1. bare Ir(111) surface, band of the O-H stretch of weakly hydrogen-bonded OH bonded to two Ir (one mode per cell) at the reacting site after the step H2O → OH* + H* (H2O dissociates at a bond to H), 1.0 nm² surface cell: r2SCAN+rVV10 (remark: the product may have lower forms) average length of the stretching bonds 0.972 Å, longitudinal Cartesian force constant between the bonded atoms 44.9 eV/Å², hydrogen-bond length from H to H 1.97 Å